DFT results

Crystal & System & Method & Remark & Result \\
\hline
polar orthorhombic (Pca21) HfO2 with uncompensated vacancies on 3.12% of the O sites & stress-free, Hf32O62 cell, single domain, axis 1 the long one and 3 along the polarization as counted from fluorite & HSE06 hybrid DFT & not checked against measurements & elastic stiffness coefficient c44 (Voigt notation) 99 GPa; elastic stiffness coefficient c55 (Voigt notation) 92 GPa; elastic stiffness coefficient c66 (Voigt notation) 136 GPa \\
Al(C$_{2}$H$_{5}$)$_{2}$(acetylacetonate) adsorbed on Al/Sc-terminated Al$_{3}$Sc(111) & acac: acetylacetonate & optB88-vdW//rev-vdW-DF2 & the same calculation in rev-vdW-DF2 missed its lab check & binding energy to the surface (negative if bound) -1.55 eV; formation energy referenced to solid Al and gas-phase CH$_{4}$, H$_{2}$O and H$_{2}$ 4.29 eV \\
4H-SiC & copper-for-silicon substitution, 4H polytype, charge 0, spin 3/2, on the hexagonal site of Si, about C3v symmetry, nucleus: Cu with 4 C at 2.01 to 2.02 Å, part of the defect and with the most spin & HSE06 hybrid DFT & - & integrated spin magnetization in the atom's Voronoi volume 0.678 electrons; s-projected spin magnetization within the atom's PAW sphere -0.012 electrons; net p-electron spin within the atom's projector augmented-wave sphere 0.102 electrons; N$_{d}$↑ − N$_{d}$↓ in the atom's PAW sphere 0.470 electrons \\
substrate-free Hf$_{0.5}$Zr$_{0.5}$O$_{2}$ film with a thickness of 8 cation layers, cut parallel to the (101) plane of the polar Pca21 crystal & polarization along the c axis, alternating Hf/Zr layers, coverage of 1 H$_{2}$O per 37 Å² on each surface & PBEsol on r2SCAN+rVV10 geometries & not checked against measurements; includes the effect of the field from its faces' net charge; it may have no barrier to the lower form; only metastable & surface excess energy per unit area relative to the parent crystal and gaseous H$_{2}$O at 0 K, averaged over both sides 0.869 J/m²; excess energy over the bulk monoclinic (P21/c) polymorph and free H$_{2}$O molecules at 0 K 304.7 meV per cation \\